gas-phase ligand exchange Cu(dmap)2 + BCl3 → Cu(dmap)Cl + BCl2OCH(CH2N(CH3)2)(CH3), dmap: 1-dimethylamino-2-propoxide
functional: ωB97X-D3(BJ)
Cu-Cl distance (new bond in the first product): 2.14 Å
Cu-Cl Mayer bond order (new bond in the first product): 0.95
Hirshfeld charge on the Cu in the first product: 0.57 e
B-O distance (new bond in the second product): 1.41 Å
B-O Mayer bond order (new bond in the second product): 1.96
Hirshfeld charge on the B in the second product: 0.13 e